First-principles data

(0 0 1) monoclinic RhPt$_2$Bi$_4$ surface in C2/m, 18.2 Å film by PET-MAD-S 1.6 (machine-learned potential) => surface energy γ 1.09 J/m^2
NbNi8 in I4/mmm, (100) surface, 3.7 Å film by DFT-HSE06 (remark: doubtful: it includes the strain energy of another functional's geometry) => surface energy γ 1.71 J/m^2